Calculated properties

1. Pb3ZrTi2O9 (space group Pm): HSEsol computed largest spacing between adjacent energy levels near the Fermi level 3.251 eV, computed gap between the highest occupied and lowest unoccupied levels 3.251 eV
2. Mg4Zn2O5Cl (space group P3m1), long dopant–dopant distance: optB88-vdW computed largest spacing between adjacent energy levels near the Fermi level 1.357 eV, computed gap between the highest occupied and lowest unoccupied levels 1.161 eV